Compound  Symmetry  System  Theory  Result  experimental value
Sr3Zn5  No. 43  -  r²SCAN  D_calc 4.33 g/cc; E_coh 1.77 eV per atom; Fermi-level density of states 0.725 per eV per atom  -
nonacobalt octasulfide (Co9S8)  No. 225  -  GGA-PBE  D_calc 5.57 g/cc; signed distance to the hull of all other phases (positive above) -85 meV/atom; E_coh 4.58 eV per atom; Fermi-level density of states 0.31 per eV per atom  density = 5.34 g/cm³ (pentlandite, X-ray cell), cohesive energy = 4.23 eV per atom
vanadium(IV) oxide (VO2)  No. 60  without spin polarization  r²SCAN  D_calc 4.82 g/cc; E_coh 5.98 eV per atom; Fermi-level density of states 0.879 per eV per atom  VO2 (P21/c): density = 4.65 g/cm³; VO2 (monoclinic, P21/c): cohesive energy = 5.9241 eV per atom (0 K)
SrGaGeH  No. 156  -  GGA-PBE  D_calc 4.88 g/cc; signed distance to the hull of all other phases (positive above) -36 meV/atom; E_coh 3.04 eV per atom  -
KFeO3  No. 99  -  r²SCAN  D_calc 3.70 g/cc; E_coh 4.19 eV per atom; Fermi-level density of states 0.13 per eV per atom  -
YFeAl  No. 166  -  r²SCAN  D_calc 5.14 g/cc; signed distance to the hull of all other phases (positive above) 49 meV/atom; E_coh 4.40 eV per atom; Fermi-level density of states 0.53 per eV per atom  -
RbV2HS2  No. 123  -  r²SCAN+rVV10  D_calc 3.93 g/cc; signed distance to the hull of all other phases (positive above) -70 meV/atom; E_coh 4.32 eV per atom  -
V4Si2O11  No. 1  -  PBE+U  D_calc 3.99 g/cc  -
Na2Ni5Co2O14  No. 147  -  r²SCAN+rVV10  D_calc 5.02 g/cc; signed distance to the hull of all other phases (positive above) 63 meV/atom; E_coh 4.50 eV per atom  -
spinel iron cobaltite  -  -  r²SCAN  D_calc 5.67 g/cc; signed distance to the hull of all other phases (positive above) 53 meV/atom; E_coh 5.04 eV per atom; Fermi-level density of states 0.51 per eV per atom  -
NaCl-type terbium monosulfide  -  -  GGA-PBE  D_calc 7.41 g/cc; signed distance to the hull of all other phases (positive above) -215 meV/atom; Fermi-level density of states 0.45 per eV per atom  density = 7.56 g/cm³ (NaCl type)
Hf2MnFe2Ga  No. 63  -  r²SCAN  D_calc 10.94 g/cc; signed distance to the hull of all other phases (positive above) 8 meV/atom; E_coh 5.01 eV per atom; Fermi-level density of states 0.49 per eV per atom  -